Simulation summary

When an In atom (bonded to 5 O at 2.01 to 2.35 Å) in a-InGaZnO<sub>4</sub> (low density, 4.75 g/cc) (defect-free, quenched sample 2) is calculated with r2SCAN with semicore states (remark: such values missed their lab check, which had only other elements; a learned potential made the glass), the quadrupole coupling C_Q of ¹¹⁵In is -198 MHz.
When Cr replacing Si (Cr<sub>Si</sub>) in quartz (SiO<sub>2</sub>) [P3<sub>2</sub>21] (charge 0, spin 1, about C2 symmetry, nucleus: O with 1 Si at 1.62 Å and 1 Cr at 1.74 Å, 1.74 Å from the atom with the most spin, mean of 2 alike, the lower in isotropic coupling's size of 2 such) is calculated with DFT-HSE06, the principal ¹⁷O hyperfine value (smallest in size) is -0.25 MHz, the principal ¹⁷O hyperfine value (middle in size) is -3.52 MHz, the principal ¹⁷O hyperfine value (largest in size) is 8.42 MHz and the core-polarization part of the isotropic ¹⁷O hyperfine coupling is 2.47 MHz.
When the gas-phase dissociation MoCp2F2⁺ → MoCp2F + F⁺ is calculated with ωB97M-V//ωB97X-D3(BJ) (remark: not checked against measurements), the dissociation energy at 0 K is 14.94 eV.
When Cu [Fm-3m] (under a constant hydrostatic pressure of 8 GPa, in tension along [111], other stresses relaxed, stress and strain counted from the hydrostatic state) is calculated with DFT-r2SCAN (remark: past the first instability in r2SCAN), the distance between the Cu-Cu neighbours that the load stretches most (at 12.5% tensile strain) is 2.684 Å, the distance between the Cu-Cu neighbours that the load stretches most (at 15% tensile strain) is 2.726 Å, the distance between the Cu-Cu neighbours that the load stretches most (at 17.5% tensile strain) is 2.767 Å, the distance between the Cu-Cu neighbours that the load stretches most (at 20% tensile strain) is 2.810 Å, the distance between the Cu-Cu neighbours that the load stretches most (at 22.5% tensile strain) is 2.853 Å and the distance between the Cu-Cu neighbours that the load stretches most (at 25% tensile strain) is 2.896 Å.
We ran rev-vdW-DF2 on MoO<sub>2</sub>(HCl)(NH<sub>2</sub>)Cl/β-Mo<sub>2</sub>N(001) (mixed Mo/N termination) (remark: some starts fell apart, so it may be short-lived) and found that its Mo-N bond length within the adsorbate is 2.18 Å, its N-H bond length within the adsorbate is 1.02 Å and its longest Mo-O bond length within the adsorbate is 1.88 Å.
We ran optB88-vdW//r2SCAN+rVV10 on the reaction Ru(tmm)(CO)3 → C7H5O3Ru* + H* (by C-H scission; Ru(tmm)(CO)3 = tricarbonyl(trimethylenemethane)ruthenium) at a full inhibitor layer of 1-hexyne (bound by BuCCH → C6H9* + ½ H2; 6.3 per nm²) on bare Ru(0001) (1.57 nm² cell) (remark: not checked against measurements; a structure isn't fully relaxed; from a constrained structure, not a true saddle) and found that its transition-state energy (relative to the separated reactants) is 7.39 eV, its activation barrier (from the adsorbed state) is 7.88 eV and its shift of the transition-state energy by the inhibitor (inhibited less uninhibited surface, each at its best site) is 10.11 eV.
When AlH(MeCp) adsorbed on Al/Sc-terminated Al3Sc(111) is calculated with rev-vdW-DF2, the net Bader charge on the adsorbate is -0.21 e, the work function change on adsorption (one adsorbate per 1.16 nm²) is -0.58 eV and the highest harmonic wavenumber of the adsorbate is 3153 cm-1.
We ran r2SCAN+rVV10 on a substrate-free ZrO<sub>2</sub> film 5 cation layers thick, cut parallel to the (112) plane of the tetragonal P42/nmc crystal (indexed on a 3.6 × 3.6 × 5.2 Å cell, bare, held to its symmetry) (remark: this method missed its lab check; keeps its phase only while its symmetry is held) and found that its change from the bulk in the spacing between cation layers 1 and 2 (counted from the surface, mean of both faces) is -18.9 % and its change from the bulk in the spacing between cation layers 2 and 3 (counted from the surface, mean of both faces) is 6.8 %.
We ran PBEsol ΔSCF on r2SCAN+rVV10 geometries on a surface Al atom (bonded to 5 O, and to S of the adsorbate; 2.0 Å below the adsorbate-free surface's top heavy atom) beside intact adsorbed EtSH on amorphous Al<sub>2</sub>O<sub>3</sub> with 7.2 OH groups/nm² (coverage 0.90 per nm²) (remark: its lab check passed, but had no case like this; one small patch, and a learned potential made the glass; the surface is metastable, as it has a lower form) and found that its core-level Al 2p3/2 binding-energy shift (relative to the substrate's own line) is 0.60 eV.
When O<sub>3</sub> adsorbed on hydroxylated wurtzite ZnO(0001) with 5.6 bridging OH per nm² (coverage 0.92 per nm², intact) is calculated with RPBE-D3//r2SCAN+rVV10 (remark: not checked against measurements; the gap nearly closes, so it's sensitive to the cell and method; the slab has an unscreened polarization field; a bond of the surface opens), the adsorption energy (negative if bound) is -1.05 eV.
When wurtzite AlN co-doped with Ca (12.5% of cation sites) and Zr (12.5% of cation sites) (stress-free, one quasi-random Al36Ca6Zr6N48 cell, single domain) is calculated with DFT-PBEsol (remark: the same calculation in r2SCAN+rVV10 missed its lab check), the piezoelectric constant d33 is 16.4 pm/V, the piezoelectric constant d31 is -6.3 pm/V, the piezoelectric constant d15 is -3.6 pm/V and the piezoelectric constant d33,f of a clamped film (along c) is 9.76 pm/V.
When interstitial Ta in CuAu-ordered GaAlAs2 [P-4m2] (an ordered alloy) is calculated with DFT-HSE06, the distance from the Ta atom to its nearest neighbour, Ga (charge +2) is 2.66 Å, the distance from the Ta atom to its nearest neighbour, Ga (charge +1) is 2.58 Å and the distance from the Ta atom to its nearest neighbour, Ga (charge 0) is 2.54 Å.
We ran DFT-HSE06 on Na replacing Ga (Na<sub>Ga</sub>) in wurtzite GaN [P6<sub>3</sub>mc] (in its lowest form at each charge) (remark: not checked against measurements) and found that its change in formation energy at a hydrostatic volume change of -1.5% (charge -1, Fermi level at the valence band top) is 158 meV, its change in formation energy at a hydrostatic volume change of +1.5% (charge -1, Fermi level at the valence band top) is -160 meV, its change in formation energy at -2% biaxial strain in the (001) plane (charge -1, Fermi level at the valence band top) is 231 meV, its change in formation energy at +2% biaxial strain in the (001) plane (charge -1, Fermi level at the valence band top) is -448 meV, its change in formation energy at -1% strain under uniaxial stress along [100] in the most favourable orientation (charge -1, Fermi level at the valence band top) is -4 meV and its change in formation energy at +1% strain under uniaxial stress along [100] in the most favourable orientation (charge -1, Fermi level at the valence band top) is -102 meV.
When an O vacancy near the monoclinic-HfO<sub>2</sub>(001)/amorphous-SiO<sub>2</sub> interface (2.2 Å into the amorphous SiO2 from interface 1, total charge 0, reaction: Si-Si + H2 → Si-H + H-Si) is calculated with HISS (remark: one path at one site in one model; an end point may not be fully relaxed; may include a change elsewhere in the stack; the path dips below its end; not checked against measurements), the reaction energy (final less initial state) is -0.66 eV.
We ran DFT-HSE06 on Al,Si-codoped polar orthorhombic (Pca2_1) ZrO<sub>2</sub> with Al on 6.25% and Si on 3.12% of the cation sites and compensating vacancies on 1.56% of the O sites (stress-free, one quasi-random Zr29Al2SiO63 cell) (remark: not checked against measurements; the polar phase is strongly distorted) and found that its calculated band gap (counting any defect levels) is 5.2 eV.
We ran DFT-r2SCAN on an O atom (bonded to 4 In; to 3 In without the defect; 2.67 Å from the defect) at interstitial H (charge -1; as H on metal; nearest metals In at 2.0 Å, In at 2.0 Å, In at 2.6 Å, In at 2.8 Å and In at 3.4 Å) in amorphous In2O3 (remark: such values missed their lab check; a learned potential made the glass; usually not the lowest form at this charge) and found that its quadrupole coupling C_Q of ¹⁷O is 1.92 MHz and its field-gradient asymmetry η is 0.81.